{"formula": "tetragonal Sr2Ni3AgAs4 (strontium nickel silver arsenide)", "sg": "P-4m2", "xc": "r2SCAN", "width of the energy range where the principal components of Re ε differ in sign [eV]": 0.00, "average interband ε₂ between 800 and 2500 nm": 35}
{"formula": "tetragonal Ba2Pd3PtSb4 (barium palladium platinum antimonide)", "sg": "P-4m2", "xc": "r2SCAN", "width of the energy range where the principal components of Re ε differ in sign [eV]": 0.00, "average interband ε₂ between 800 and 2500 nm": 28}
{"formula": "Mg3Ni2Ge3", "sg": "Cmcm", "xc": "r2SCAN", "width of the energy range where the principal components of Re ε differ in sign [eV]": 0.00, "average interband ε₂ between 800 and 2500 nm": 36}
{"formula": "Ca2YS3", "sg": "Immm", "xc": "r2SCAN", "width of the energy range where the principal components of Re ε differ in sign [eV]": 0.00, "average interband ε₂ between 800 and 2500 nm": 1.0}
{"formula": "tetragonal MnFe2Rh intermetallic", "sg": "I-4m2", "xc": "r2SCAN", "width of the energy range where the principal components of Re ε differ in sign [eV]": 0.00, "average interband ε₂ between 800 and 2500 nm": 42}
{"formula": "Ag2Zn3Ga3", "sg": "C2/m", "xc": "r2SCAN", "width of the energy range where the principal components of Re ε differ in sign [eV]": 0.00, "average interband ε₂ between 800 and 2500 nm": 55}
{"formula": "trigonal ordered YPt2In0.5Al0.5", "sg": "P-3m1", "xc": "r2SCAN", "width of the energy range where the principal components of Re ε differ in sign [eV]": 0.00, "average interband ε₂ between 800 and 2500 nm": 39}
{"formula": "rhombohedral BaCuF6 (barium copper fluoride)", "sg": "R-3m", "xc": "r2SCAN", "width of the energy range where the principal components of Re ε differ in sign [eV]": 0.52, "average interband ε₂ between 800 and 2500 nm": 0.80}
{"formula": "tetragonal CaLa2YIr intermetallic", "sg": "P4/mmm", "xc": "r2SCAN", "width of the energy range where the principal components of Re ε differ in sign [eV]": 0.00, "average interband ε₂ between 800 and 2500 nm": 30}
{"formula": "tetragonal ordered ZrPdCuIn0.5Al0.5", "sg": "P-4m2", "xc": "r2SCAN", "width of the energy range where the principal components of Re ε differ in sign [eV]": 0.00, "average interband ε₂ between 800 and 2500 nm": 28}
{"formula": "tetragonal Ca2Ag3ZnAl4 intermetallic", "sg": "P-4m2", "xc": "r2SCAN", "width of the energy range where the principal components of Re ε differ in sign [eV]": 0.00, "average interband ε₂ between 800 and 2500 nm": 25}
{"formula": "Ca3Au2", "sg": "R-3", "xc": "r2SCAN", "width of the energy range where the principal components of Re ε differ in sign [eV]": 0.00, "average interband ε₂ between 800 and 2500 nm": 34}